crystal & symmetry & system & theory & remark & result \\
\hline
α-Al2O3 & R-3c & C on O's site next to Y on Al's site, charge 0, spin 1, about C1 symmetry, nucleus: Al with 5 O at 1.84 to 2.02 Å and 1 C at 2.10 Å, 2.1 Å from the atom with the most spin & r²SCAN on HSE06 geometries & - & e²qQ/h of ²⁷Al -3.99 MHz; spin density integrated over the atom's Voronoi cell 0.053 electrons \\
wurtzite AlN & P63mc & B on Al's site next to Ca on Al's site, charge +1, spin 1, about C1 symmetry, nucleus: Al with 4 N at 1.87 to 1.90 Å, 4.31 Å from the atom with the most spin & HSE06 & - & e²qQ/h of ²⁷Al 6.67 MHz; electric field gradient asymmetry parameter 0.43; spin density integrated over the atom's Voronoi cell -0.005 electrons; atomic s spin population ρs (PAW sphere) -0.003 electrons; l = 1 component of the spin population in the atom's PAW sphere -0.006 electrons; d-projected spin magnetization within the atom's PAW sphere 0.004 electrons \\
zircon (ZrSiO4) & - & Al substitutional on Si (Al_{Si}), charge 0, spin 1/2, about Cs symmetry, nucleus: Al with 4 O at 1.70 to 1.82 Å, part of the defect, 1.82 Å from the atom with the most spin & HSE06 & a lower, rearranged state exists; the sign means little, as η is near 1 & e²qQ/h of ²⁷Al 13.5 MHz; electric field gradient asymmetry parameter 0.95 \\
C & Fd-3m & Al on C's site next to Al on C's site, charge +1, spin 1/2, about Cs symmetry, nucleus: Al with 9 C at 1.78 to 2.13 Å and 1 Al at 2.19 Å, part of the defect, 3.56 Å from the atom with the most spin & HSE06 & - & e²qQ/h of ²⁷Al 9.56 MHz; electric field gradient asymmetry parameter 0.30; spin density integrated over the atom's Voronoi cell 0.004 electrons; atomic s spin population ρs (PAW sphere) -0.001 electrons; l = 1 component of the spin population in the atom's PAW sphere 0.003 electrons; d-projected spin magnetization within the atom's PAW sphere 0.003 electrons \\
ordered Hf0.5Zr0.5O2 & Pc, monoclinic & F–Al complex (F_{O}–Al_{Hf}), polar orthorhombic phase, Hf and Zr in alternate (001) planes, charge +1, spin 1/2, on the O site with 2 Hf and 1 Zr at a mean 2.11 Å, about C1 symmetry, nucleus: Al with 5 O at 1.84 to 1.96 Å, part of the defect, 1.96 Å from the atom with the most spin & r²SCAN on HSE06 geometries & a lower, rearranged state exists; the sign means little, as η is near 1 & e²qQ/h of ²⁷Al 3.90 MHz \\
rutile titanium dioxide & - & H–Al complex (H_{i}–Al_{Ti}), charge -1, spin 1/2, about C1 symmetry, nucleus: Al with 6 O at 1.87 to 1.97 Å, part of the defect, 3.49 Å from the atom with the most spin & DD-PBE0 on HSE06 geometries & the sign means little, as η is near 1 & e²qQ/h of ²⁷Al 3.31 MHz \\
hexagonal germanium dioxide & - & vacancy–Al complex (v_{O}–Al_{Ge}), charge 0, spin 1/2, about C1 symmetry, nucleus: Al with 4 O at 1.69 to 1.97 Å, part of the defect, 4.35 Å from the atom with the most spin & DD-PBE0 on HSE06 geometries & - & e²qQ/h of ²⁷Al 17.6 MHz; spin density integrated over the atom's Voronoi cell 0.001 electrons \\
c-indium oxide & - & Mo–Al complex (Mo_{In}–Al_{In}), charge +1, spin 1, on the In site with 6 O at a mean 2.18 Å and the In site with 6 O at a mean 2.19 Å, about C1 symmetry, nucleus: Al with 6 O at 1.94 to 2.15 Å, part of the defect, 3.3 Å from the atom with the most spin & r²SCAN on HSE06 geometries & - & e²qQ/h of ²⁷Al 4.66 MHz; spin density integrated over the atom's Voronoi cell 0.007 electrons \\
cubic Y2O3 & Ia-3 & Al on Y's site next to Ge on Y's site, charge 0, spin 1/2, on the Y site with 6 O at a mean 2.28 Å and the Y site with 6 O at a mean 2.28 Å, about C1 symmetry, nucleus: Al with 4 O at 1.82 to 1.89 Å, part of the defect, 3.87 Å from the atom with the most spin & DD-PBE0 on HSE06 geometries & this charge is never the stable one & e²qQ/h of ²⁷Al -5.68 MHz; spin density integrated over the atom's Voronoi cell 0.000 electrons \\